Simulation summary

rutile tin dioxide, V_{Sn} center, charge -2, spin 1, about Ci symmetry, nucleus: Sn with 6 O at 2.04 to 2.07 Å, 3.96 Å from the atom with the most spin, mean of 2 alike; DD-PBE0 on HSE06 geometries (remark: this charge is never the stable one; the isotropic part lacks core polarization); Fermi contact term of the ¹¹⁹Sn hyperfine interaction: 9.68 MHz; A_dip(¹¹⁹Sn) (A∥ = A_iso + 2A_dip): -0.22 MHz
low quartz (silica), N_{O}-Sn_{Si} pair, charge 0, spin 1/2, about C1 symmetry, nucleus: Sn with 3 O at 1.91 to 1.92 Å and 1 N at 1.99 Å, part of the defect, 1.99 Å from the atom with the most spin; HSE06 (remark: the isotropic part lacks core polarization); Fermi contact term of the ¹¹⁹Sn hyperfine interaction: 507 MHz; A_dip(¹¹⁹Sn) (A∥ = A_iso + 2A_dip): -13.6 MHz
diamond cubic silicon (Fd-3m, No. 227), Sn_{Si}-C_{i} pair, charge +1, spin 1/2, about Cs symmetry, nucleus: Sn with 4 Si at 2.55 to 2.70 Å, part of the defect, 3.88 Å from the atom with the most spin; DD-PBE0 on HSE06 geometries (remark: sensitive to the k-mesh; the isotropic part lacks core polarization); Fermi contact term of the ¹¹⁹Sn hyperfine interaction: 12.2 MHz; A_dip(¹¹⁹Sn) (A∥ = A_iso + 2A_dip): -1.16 MHz